Computed values

ordered Rb0.75K0.25I (Cmmm, no. 65) was studied in DFT (r2SCAN), where its m_e* equals 0.35 m_0.
Within DFT (r2SCAN), Sr3SbBr3 (Pm-3m) is found to have a m_e* of 0.41 m_0.
Within DFT (PBEsol), B2Al4P5As (P3m1, no. 156) is found to have a m_e* of 0.40 m_0.
ReRb2CsO4 (I-4, no. 82) was studied in OFR2 (remark: doubtful), where its m_e* equals 2.61 m_0.
Within LAK, Zn2GeSiN4 (I-42m, no. 121) is found to have a m_e* of 0.28 m_0.
Within optB88-vdW, Ga3Cs3Sb2AsH3 (R3, no. 146) is found to have a m_e* of 0.04 m_0.
ZnCdRbCsF6 (F-43m, no. 216) was studied in DFT (r2SCAN), where its m_e* equals 0.44 m_0.
Within rev-vdW-DF2, SnZn2GeO6 (R3, no. 146) is found to have a m_e* of 0.22 m_0.
Within DFT (r2SCAN), InSc2LuN4 (P4/mmm, no. 123) is found to have a m_e* of 0.14 m_0.
Within DFT (r2SCAN), GeZr2O6 (Cm) is found to have a m_e* of 0.74 m_0.
Within DFT (r2SCAN), Sr2La2S3OCl2 (Pm, no. 6) (remark: doubtful) is found to have a m_e* of 2.22 m_0.
GaScSe2O6F2 (Pm, no. 6) was studied in r2SCAN+D3(BJ)-ATM, where its m_e* equals 0.75 m_0.